Calculated properties

According to r2SCAN, an In atom (bonded to 6 O; 3.74 Å from the defect) at interstitial H (charge -1; as H on metal; nearest metals Ga at 1.7 Å, Zn at 1.8 Å, Ga at 2.9 Å, Zn at 2.9 Å and Ga at 3.2 Å) in amorphous InGaZnO₄ (remark: not checked against measurements; a learned potential made the glass; usually not the lowest form at this charge; without the cell's charged background, about 0.2 eV higher per unit of positive charge; with the core hole its sign may differ) has an In 1s binding energy shift in the initial-state approximation, relative to the In mean in the pristine film of 0.04 eV and an In 1s binding energy shift without final-state effects, relative to the same atom in the absence of the defect of 0.03 eV.

According to r2SCAN, an In atom (bonded to 5 O; to 6 O without the defect; 3.75 Å from the defect) at interstitial H (charge -1; as H on metal; nearest metals In at 1.8 Å, In at 1.9 Å, Zn at 3.1 Å, In at 3.3 Å and Ga at 3.3 Å) in amorphous In-Ga-Zn oxide (In:Ga:Zn = 4:1:1) (remark: not checked against measurements; a learned potential made the glass; usually not the lowest form at this charge; without the cell's charged background, about 0.2 eV higher per unit of positive charge; with the core hole its sign may differ) has an In 1s binding energy shift in the initial-state approximation, relative to the In mean in the pristine film of 0.00 eV and an In 1s binding energy shift without final-state effects, relative to the same atom in the absence of the defect of -0.09 eV.

At the r2SCAN level, an In atom (neighbours O at 2.10, 2.12, 2.12 and 2.18 Å; H at 1.75 Å; nearest metal In at 3.22 Å; 1.75 Å from the defect) at interstitial H (charge -1; as H on metal; nearest metals In at 1.8 Å, In at 1.9 Å, Zn at 2.9 Å, In at 3.0 Å and Zn at 3.4 Å) in non-crystalline In-Zn oxide of metal composition In:Zn = 2:1 (remark: not checked against measurements; a learned potential made the glass; usually not the lowest form at this charge; without the cell's charged background, about 0.2 eV higher per unit of positive charge; with the core hole its sign may differ) shows an In 1s binding energy shift in the initial-state approximation, relative to the In mean in the pristine film of -0.01 eV and an In 1s binding energy shift without final-state effects, relative to the same atom in the absence of the defect of -0.12 eV.

According to r2SCAN, an In atom (bonded to 4 O and 1 H; to 5 O without the defect; 2.05 Å from the defect) at an O vacancy holding one H (charge +1; as H on metal; the missing O was bonded to 2 In and 2 Zn; nearest metals Zn at 1.8 Å, Zn at 1.9 Å, In at 2.0 Å, In at 2.6 Å and In at 3.7 Å) in amorphous oxide with a metal composition of In:Ga:Zn = 4:2:3 (remark: not checked against measurements; a learned potential made the glass; without the cell's charged background, about 0.2 eV higher per unit of positive charge; with the core hole its sign may differ) has an In 1s binding energy shift in the initial-state approximation, relative to the In mean in the pristine film of 0.62 eV and an In 1s binding energy shift without final-state effects, relative to the same atom in the absence of the defect of 0.66 eV.